Simulation summary

GGA-PBEsol run on Pt3AuInBi2Te (P3m1) finished: net spin moment = 0.00 μ_B/atom
r²SCAN run on Ca2 Mo1 O18 Sr4 V5 (P4/mmm, No. 123) (remark: the magnetic order is undecided) finished: net spin moment = 0.08 μ_B/atom
r²SCAN run on Al1 Na1 S3 Zn1 (Cc, No. 9) finished: static relative permittivity = 7.2
r2SCAN+rVV10 run on α-nitrogen trifluoride(201) surface (Pnma, No. 62) finished: surface energy γ = 0.09 J/m^2
r2SCAN+rVV10 run on Ga1 Li1 S1 Se1 Si2 (P-3m1, No. 164) finished: net spin moment = 0.00 μ_B/atom
r2SCAN+rVV10 run on Mg2BeTeSe2 (P3m1), temperature: 300 finished: κph ∥ c (300 K, BTE, r2SCAN) = 14.65 W/mK
r²SCAN run on Al1 Ba1 La1 O6 Si1 (F-43m, No. 216) finished: net spin moment = 0.00 μ_B/atom
r²SCAN run on LiYGe2Se4 (Cm) finished: bulk elastic modulus = 42 GPa
r²SCAN run on Ca4 Pd1 (I4/mmm, No. 139) finished: hyperbolic bandwidth = 0.00 eV, chroma in the L*a*b* color space = 12, lightness index L* = 88, red–green coordinate a* = -3, colour coordinate b* = 12, smallest principal value of ħω_p = 3.00 eV
r²SCAN run on V2CAs (P63/mmc) finished: atomic volume = 11.8 Å^3/atom
r²SCAN run on La1 O1 Se1(114) surface (I4_1/acd, No. 142) (remark: may be polar) finished: surface energy γ = 0.70 J/m^2
r2SCAN's bands fitted to HSE06's (with spin-orbit coupling) run on Ge1 Pb3 S1 Te3 (R3m, No. 160), temperature: 300, bands: hse06, carriers: holes, doping: 19 finished: electronic band gap used (HSE06 hybrid functional, spin-orbit effects included) = 0.30 eV
r²SCAN run on Ga4Sb3As (I-42m), (102) surface finished: ionisation energy = 4.81 eV
HSE run on Cd3 Cs2 Te4 (P4_2/mcm, No. 132) finished: calculated lowest direct bandgap = 2.08 eV; vs expt.: Cd3 Cs2 Te4 (Ibam): band gap = 2.45 eV (single crystal, direct, undoped)
r²SCAN run on B3 Cu1 S4 (C2/m, No. 12) finished: calculated electronic band gap = 1.63 eV
Meep, on r2SCAN run on O1-lithium titanium disulfide finished: wire-grid polarizer extinction ratio at 248 nm = 46.7 dB, pass-axis transmittance of the wire grid at 248 nm = 41 %